DFT results

A-type La2O3, N replacing O, charge +4, at a 4-fold site of O, C1 but nearly Cs symmetry, local vibrational mode: the 2nd highest of 3, an asymmetric O-N-O stretch by HSE06 at r2SCAN's lattice (remark: its lab check passed, but had no case like this) → harmonic wavenumber 996 cm-1
Ir(111), with a quarter layer of O in fcc hollows (2×2), band of the C-C stretch of CH bonded to two C and Pt (mixed with the scissor of CH2 bonded to C and Ir; the lower in wavenumber of 2 such; one mode per cell) at the reacting site after the step Pt(MeCp)Me3 → C9H15Pt* + H* (Pt(MeCp)Me3 dissociates at a C-H bond of the ring's methyl), 1.0 nm² cell by r2SCAN+rVV10 (remark: such values missed their lab check in r2SCAN+rVV10; the product may have lower forms) → harmonic wavenumber 1420 cm-1
bare Si(001) slab with the (2×1) reconstruction, band of the wag of AsH2 bonded to Si (mixed with the antisymmetric Si-C stretch of CH bonded to three Si; skeletal bend at CH bonded to three Si; one mode per cell) at the reacting site after the step AsH3(g) → AsH2* + H* (at the two atoms of one dimer (bare Si and bare C)), 2.4 nm² supercell by r2SCAN+rVV10 (remark: the product may have lower forms; less sure, as it couples to atoms that were held) → harmonic wavenumber 580 cm-1
hydroxylated α-cristobalite SiO2(101) (single silanols, 4.9 OH/nm²), band of the torsion of OH bonded to Si (mixed with the torsion of NH2 bonded to N; 3 modes per cell) at the reacting site after the step O-MoCl4* + N2H4 → O-MoCl3(NHNH2)* + HCl (earlier: MoCl5 binds at O-H and loses Cl as HCl), 1.6 nm² supercell by r2SCAN+rVV10 (remark: such values missed their lab check in r2SCAN+rVV10; the product may have lower forms; less sure, as it couples to atoms that were held) → harmonic wavenumber (intensity-weighted mean) 543 cm-1, harmonic wavenumber with D in place of H 404 cm-1
amorphous InGaZnO4 with 6.9 OH per nm², band of the skeletal bend at N bonded to two C and Si (mixed with the torsion of CH3 bonded to C; skeletal bend at CH2 bonded to C and N; the 3rd highest in wavenumber of 3 such; one mode per cell) at the reacting site before the step O-SiH2(NEt2)* + H2O → O-SiH2(OH)* + HNEt2 (earlier: SiH2(NEt2)2 binds at O-H and loses NEt2 as HNEt2), 1.2 nm² cell by r2SCAN+rVV10 (remark: such values missed their lab check in r2SCAN+rVV10; one small patch, and a learned potential made the glass) → harmonic wavenumber 309 cm-1, harmonic wavenumber with D in place of H 260 cm-1
bare aluminum (111) substrate, band of the C-H stretch of CH bonded to two C (4 modes per cell) at the reacting site after the step RuCp2 → Ru(C5H5)* + C5H5*, 1.1 nm² supercell by GGA-PBEsol (remark: such values missed their lab check in r2SCAN+rVV10; the product may have lower forms) → harmonic wavenumber (intensity-weighted mean) 3118 cm-1
bare ruthenium (0001) substrate, band of the rock of CH3 bonded to N (mixed with the antisymmetric N-C stretch of CH3 bonded to N; the 3rd highest in wavenumber of 4 such; one mode per cell) at the reacting site after the step Hf(NMe2)4 → Hf(NMe2)3* + NMe2*, 1.0 nm² supercell by rev-vdW-DF2 (remark: such values missed their lab check in r2SCAN+rVV10; the product may have lower forms) → harmonic wavenumber 1004 cm-1
β-Si3N4(0001) with 6.0 NH2 and 6.0 NH per nm², band of the symmetric N-H stretch of hydrogen-bonded NH2 bonded to Hf and Si (one mode per cell) at the reacting site before the step N-H* + N-HfCl3* → (N)2HfCl2* + HCl (earlier: HfCl4 binds at N-H and loses Cl as HCl), 1.5 nm² cell by GGA-PBEsol (remark: such values missed their lab check in r2SCAN+rVV10) → harmonic wavenumber 3244 cm-1
Ge(110) with adsorbed H covering the rest of the surface, band of the wag of BH2 bonded to two Ge (one mode per cell) at the reacting site after the step B2H6(g) → BH3* + BH3(g) (at two bonded surface atoms (bare Ge and bare Ge)), 1.4 nm² supercell by GGA-PBEsol (remark: the product may have lower forms) → harmonic wavenumber 661 cm-1
GaN, Mg–Be defect pair (Mg_Ga–Be_i), charge +1, Cs symmetry, local vibrational mode: the 2nd highest of 8 by RPBE at r2SCAN's lattice → harmonic wavenumber 810 cm-1
bare rhodium (111) substrate, band of the C-C stretch of CH bonded to two C and Rh (mixed with the bend of CH bonded to two C and Rh; the higher in wavenumber of 2 such; 2 modes per cell) at the reacting site before the step C5H5* + H* → CpH (earlier: CpH dissociates at a bond to H), 1.0 nm² supercell by r2SCAN+rVV10 (remark: such values missed their lab check in r2SCAN+rVV10) → harmonic wavenumber (intensity-weighted mean) 1302 cm-1, harmonic wavenumber with D in place of H 1248 cm-1
hydroxylated monoclinic ZrO2(001), with 7.5 bridging OH per nm², band of the bend of OH bonded to two Zr (mixed with the rock of CH3 bonded to Si; the lower in wavenumber of 2 such; 3 modes per cell) at the reacting site after the step O-H* + SiMe3(NMe2) → O-SiMe3* + HNMe2, 1.1 nm² cell by rev-vdW-DF2 (remark: such values missed their lab check in r2SCAN+rVV10; the product may have lower forms; less sure, as it couples to atoms that were held) → harmonic wavenumber (intensity-weighted mean) 637 cm-1